Compound, System, Theory, Remark, ¹⁷O C_Q [MHz], Asymmetry parameter η of the electric field gradient tensor
amorphous InGaZnO4 (cooled at 270 K/ps), "O atom (bonded to 1 In, 1 Ga and 1 Zn; 3.99 Å from the defect) at interstitial H (charge +1; as a hydroxyl; nearest metals Zn at 2.4 Å, Zn at 2.6 Å, In at 2.7 Å, Ga at 3.0 Å and In at 3.0 Å)", r²SCAN, such values missed their lab check; a learned potential made the glass; includes a lasting rearrangement of the glass, 5.10, 0.44